First-principles data

MoBr$_4$* + Si* → MoBr$_3$* + SiBr* on Si-terminated tetragonal MoSi$_2$(112) with a Si precoverage of 16.9 per nm², surface cell area 1.24 nm² / rev-vdW-DF2 (remark: the layer has a lower arrangement that the search missed; the surface itself rearranges; the layer rearranges into a lower form than its reference) / Mo-Br bond length in the transition state (breaking bond) 2.69 angstrom / bromine-silicon distance in the activated complex (bond being formed) 2.92 angstrom / modulus of the imaginary harmonic frequency of the transition structure on a rigid slab 24 cm-1 / net Bader charge of the adsorbate at the transition state -0.82 e / ZPE(TS) − ZPE(reactant state) 0.00 eV